Compound  Symmetry  Case  Theory  Volume [Å³ per atom]
CdSnTe4Zn2  I-4  biaxial ε∥ = -0.75%, (001) plane  r2SCAN meta-GGA  33.9